DFT-r2SCAN predicts that Sc4CON2 (I4/mmm) has a 3d orbital population per Sc atom (occupied states) of 1.5, an occupied Sc 3d band centre relative to E_F of -2.85 eV, a 2p orbital population per C atom (occupied states) of 3.5, an occupied C 2p band centre relative to E_F of -1.57 eV, a 2p orbital population per O atom (occupied states) of 5.0 and an occupied O 2p band centre relative to E_F of -5.19 eV.
DFT-r2SCAN gives Rh2SnSi (P21/c) an imaginary part of the interband dielectric function at 0.5 eV of 46, an imaginary part of the interband dielectric function at 0.75 eV of 26, an imaginary part of the interband dielectric function at 1 eV of 15, an imaginary part of the interband dielectric function at 1.25 eV of 17, an imaginary part of the interband dielectric function at 1.5 eV of 17 and an imaginary part of the interband dielectric function at 2 eV of 18.